Calculations on Al$_3$Ir$_4$Mo in P4/mmm with PBEsol yield a K$_0$ of 259 GPa.

With PBEsol, we obtain for In$_2$Sc$_2$YN$_5$ in C2/m a K$_0$ of 185 GPa.